First-principles data

HSE06 hybrid DFT gives SnCd₂GeP₄ in #82 a lattice constant a of 5.845 Å, a lattice constant c of 11.23 Å, a density of 4.676 g/cm³, a mean distance to the nearest neighbour of 2.420 Å, a shortest distance from Sn to its first shell of neighbours of 2.515 Å and a longest distance from Sn to its first shell of neighbours of 2.515 Å.